First-principles data

ωB97X-D3(BJ) run on transition state of the gas-phase reaction HfCp2Cl2 + cyclo[OSiH2OSiH2OSiH2] → Hf(OSiH2OSiH2OSiH2Cl)Cp2Cl, singlet path; second reactant: a molecular model of a siloxane ring of three Si; surface modeled: silica finished: d(Hf–Cl) of the breaking bond = 2.89 Å, MBO of the breaking Hf–Cl bond = 0.39, d(Si–O) of the breaking bond = 2.06 Å, MBO of the breaking Si–O bond = 0.47, d(Hf–O) of the forming bond = 2.13 Å, MBO(Hf···O) for the bond being formed = 0.48